When KCaBi in Pnma, orthorhombic is calculated with r2SCAN+rVV10, the density is 4.29 g/cm³, the energy above competing phases is -62 meV/atom and the cohesive energy is 2.77 eV/atom.
We ran PBE on Ta$_2$Re$_3$O$_{15}$ in R$\bar{3}$m, rhombohedral and found that its density is 6.84 g/cm³, its energy above competing phases is 14 meV/atom, its cohesive energy is 6.35 eV/atom and its states at Fermi level is 0.15 per eV per atom.
We ran r²SCAN on K4V2O7 in C2/m and found that its volume is 17.4 Å³/atom.
We ran HSE06 on CaCuSF in P4/nmm and found that its calculated band gap is 2.81 eV.
When WMoC in Pna2$_1$, orthorhombic is calculated with r²SCAN, the bulk modulus is 331 GPa.
We ran r2SCAN+rVV10 on BiMgO$_2$Cl in P2$_1$/m, monoclinic and found that its density is 5.67 g/cm³, its energy above competing phases is 92 meV/atom and its cohesive energy is 4.30 eV/atom.
We ran r²SCAN on LuNiAl in Pnma and found that its volume is 17.0 Å³/atom.
When Cl6TaTlXe in #216 is calculated with HSE06, the calculated band gap is 3.53 eV.
We ran r²SCAN on TmTaRu$_2$ in Fm$\bar{3}$m, cubic and found that its ratio of the density of states at the Fermi level to its mean on the emptier side is 0.24 and its mean density of states on the emptier side is 0.47 per eV per atom.
When La$_2$CuAlO$_6$ in R$\bar{3}$, rhombohedral is calculated with r²SCAN, the density is 6.82 g/cm³ and the cohesive energy is 6.13 eV/atom.
We ran r2SCAN+D4 on ordered Se$_3$Br$_{1.5}$Cl$_{0.5}$ in P1, triclinic and found that its volume is 29.4 Å³/atom.
We ran HSE06 on PdSi$_2$S$_5$ in Amm2, orthorhombic and found that its calculated band gap is 2.37 eV.
We ran r2SCAN+U on Cs5Ni2Au3O10 in P1 (remark: the magnetic order is undecided) and found that its magnetic moment is 0.10 μB/atom.
When VMoCr2Ge in #160 (non-spin-polarized) is calculated with r²SCAN, the bulk modulus is 237 GPa.
When vanadium(III) chloride in C2/c, monoclinic is calculated with r2SCAN+U+rVV10, the formation energy is -1.46 eV/atom. In experiments on VCl3 (R-3), the formation enthalpy is -137 kcal/mol (298 K).
We ran PBE on CeB$_2$S in P4/mmm, tetragonal and found that its largest atomic moment is 0.99 μB, its magnetisation is 0.17 T, its size of the spin polarisation at Fermi level is 74 % and its lead of parallel spins over the best other order is -2 meV per magnetic atom.